Simulation summary

Task: estimate the HSE06 result for the (110) surface plane of cadmium oxide (CdO) [F-43m] (10.8 Å film).
Answer: IP 6.62 eV